DFT results

We ran r2SCAN on Ag2Ga2SSe3 (No. 5) ((001)-plane biaxial strain: -0.8%) and found that its lowest Γ-point phonon frequency excluding acoustic modes (imaginary reported as negative) is 22.32 cm-1.
When Co4PtNi (P6/mmm) (at 3 GPa) is calculated with PET-OMat-S (machine-learned potential), the lowest Γ-point phonon frequency excluding acoustic modes (imaginary reported as negative) is 83.73 cm-1.